* beta-PdCu: GGA-PBEsol density of states N(E) averaged over approximately E<sub>F</sub> ± 0.4 eV 1.123 states/eV per atom
* WTiSiGe3 in C2, neutral W vacancy, 36-atom cell: rev-vdW-DF2 density of states N(E) averaged over approximately E<sub>F</sub> ± 0.4 eV 0.397 states/eV per atom
* tetragonal BaRhIrSn<sub>2</sub> in P4/nmm: GGA-PBEsol density of states N(E) averaged over approximately E<sub>F</sub> ± 0.4 eV 0.670 states/eV per atom
* tetragonal Pt<sub>3</sub>Ni<sub>4</sub>Al<sub>7</sub> in P4/mmm: BLYP density of states N(E) averaged over approximately E<sub>F</sub> ± 0.4 eV 0.397 states/eV per atom